Simulation summary

According to r2SCAN, alpha-PbO2-type MgF₂ has a magnetic moment of 0.0 μB/atom.

According to r2SCAN, Sr2BiTaO6 [R3] has a calculated electronic band gap of 3.3 eV.

According to r2SCAN+rVV10, the (100) surface of rock-salt CaTe [Fm-3m] has an ionization potential of 4.9 eV.

According to r2SCAN, InSe containing 10^17.1 Cd atoms/cm³, grown at 570 °C and anion richness 1 (0 = anion-poor, 1 = anion-rich) has a log10 of the free hole concentration p in cm⁻³ of 17.03, a log₁₀ of the charge carried by compensating defects in e per cm³ of 14.11, a log10 concentration at the solubility limit (at./cm³) of 17.16 and a supersaturation expressed as a chemical potential difference of -0.0120 eV.

At the PBE level, CsPtSb [P63/mmc] shows a formation energy of -0.4 eV per atom.

According to HSE06+D3, TlCuI₂ [I4/mcm] has a calculated electronic band gap of 1.4 eV.

According to r2SCAN ΔSCF with a full core hole, the +1.1%-strained H₃CO–Si(NH)(O)–S–Si–H dimer structure has an O 1s binding energy shift of 0.50 eV and a ΔEB(Si 2p) of the left atom of 2.60 eV.

At the r2SCAN level, the (11-21) surface of Mo5N6 [P63/mcm] shows a workfunction of 4.4 eV.

According to r2SCAN+rVV10, BaBr₂·2H₂O [P4/nmm] has a self-trapping energy EST of a hole of 0.98 eV and a position of the hole polaron level relative to the valence band edge of 2.53 eV.

According to r2SCAN, Na₄Mg₃Sb₂O₁₀ [C2/m] has a calculated density of 4.28 g/cm³ and a cohesive energy of the solid of 4.44 eV per atom.

According to HSE (33% exact exchange) defect energies in mass action, a sample of ZnTe grown at 830 °C (anion share 0.8) with 10^17.7 Cu and 10^17.5 S dopant atoms per cubic centimeter has a log10 of the free hole concentration p in cm⁻³ of 17.41, a log₁₀ of the charge carried by compensating defects in e per cm³ of 12.6, a log10 concentration at the solubility limit (at./cm³) of 21.08 and a supersaturation expressed as a chemical potential difference of -0.836 eV.

At the the study of a defect (r2SCAN, against HSE06's band edges) level, H in an interstitial position (Hᵢ) in Li₄TaN₃ [Ibca] shows a H⁺ interstitial formation energy at the valence band edge of -0.77 eV and a ΔEf of the defect at midgap under optimal growth conditions for its formation of 1.13 eV.